Simulation summary

Calculations on triclinic C₃₂H₂₂Br₂O₂ (P-1) (at 2 GPa) with vdW-DF-cx (remark: doubtful) yield a direction-averaged hole mass mh (harmonic mean) of 1.137 m_e.